LDA predicts that the (11-20) surface plane of sodium niobate (NaNbO3) (R3c) (slab thickness = 5.4 Å) has a theoretical bandgap energy of 3.4 eV. In experiments on bulk NaNbO3 (Pbcm), the band gap is 3.4 eV (photoconductivity). r2SCAN gives chalcopyrite TlCuSe2(110) (slab thickness = 8.3 Å) a theoretical bandgap energy of 0.3 eV. PBE0@PBE predicts that GeSi2N4(010) (P21/m) (slab thickness = 4.5 Å) has a theoretical bandgap energy of 2.5 eV. LDA predicts that ordered Cd0.5Zn0.5Te (R3m) has a theoretical bandgap energy of 0.7 eV. PBE predicts that MoW2Si6(001) (Immm) (slab thickness = 14.5 Å) has a theoretical bandgap energy of 0.0 eV. r2SCAN+D3(BJ)-ATM gives ZnSn3O4 (Pmm2) a theoretical bandgap energy of 0.7 eV. PBEsol gives HfW2GeO8 (Immm) a theoretical bandgap energy of 0.0 eV. GW (G0W0@PBE) predicts that InAl3Sb2As2 (Cmm2) has a theoretical bandgap energy of 1.0 eV. optB86b-vdW predicts that ZrAl (P-6m2) has a theoretical bandgap energy of 0.0 eV. In the lab, ZrAl (Cmcm) shows a band gap of 0 eV (metallic, no gap). HSE06@PBE gives ordered Hf0.75Zr0.25O2 (I-42m) a theoretical bandgap energy of 6.4 eV. PBEsol predicts that B12P6As3BiSb2 (Pm) has a theoretical bandgap energy of 0.4 eV. LDA predicts that GeBiSbSe4 (R3m) has a theoretical bandgap energy of 0.3 eV.